[PBEsol] WS2 in P63/mmc, neutral W vacancy, 24-atom cell, W-rich (remark: doubtful: it includes the strain energy of another functional's geometry): defect formation energy = 6.5 eV